Calculated properties

zinc-blende ZnS(110), with one H2S for each top Zn, a third of them split into SH and H, those unreacted S-H bonds that were held in place (4 per cell) around the step S-H* + HfCl4 → S-HfCl3* + HCl, 1.2 nm² cell
functional: finite-field PBEsol
remark: not checked against measurements; the product may have lower forms; each bond is taken as a local mode
total IR intensity of their stretching modes after the reaction step (electric field normal to the surface): 32 km/mol

amorphous SiO2 with 4.1 OH/nm², those unreacted O-H bonds that were held in place (4 per cell) around the step O-H* + SiCl4 → O-SiCl3* + HCl, lateral cell size 1.5 nm²
functional: finite-field PBEsol
remark: not checked against measurements; one small patch, and a learned potential made the glass; another conformer than in r2SCAN+rVV10; each bond is taken as a local mode
ΣI_IR of their stretches (before the step, E ∥ surface normal): 33 km/mol

β-Si3N4(0001) surface terminated with 6.0 NH2 and 6.0 NH per nm², those unreacted N-H bonds that were held in place (21 per cell) around the step N-H* + HfCp(NMe2)3 → N-Hf(C5H5)(NMe2)2* + HNMe2, lateral cell size 1.5 nm²
functional: finite-field PBEsol
remark: not checked against measurements; each bond is taken as a local mode
ΣI_IR of their stretches (before the step, E ∥ surface normal): 231 km/mol

dimerized 2×1 (100) surface of Si0.5Ge0.5 with one hydrogen atom chemisorbed on each dimer atom, those unreacted Ge-H bonds that were held in place (2 per cell) around the step Si-H* + Hf(NEtMe)4 → Si-Hf(NEtMe)3* + HNEtMe, lateral cell size 1.2 nm²
functional: finite-field PBEsol
remark: not checked against measurements; one random arrangement of the alloy; each bond is taken as a local mode
ΣI_IR of their stretches (before the step, E ∥ surface normal): 53 km/mol

H-covered In0.5Ga0.5P(001)-2×2, those unreacted P-H bonds that were held in place (3 per cell) around the step PH3(g) + H* → PH2* + H2(g) (at a surface P atom; with one H on each dimer), 1.3 nm² cell
functional: finite-field PBEsol
remark: not checked against measurements; the product may have lower forms; each bond is taken as a local mode
total IR intensity of their stretching modes after the reaction step (electric field normal to the surface): 6 km/mol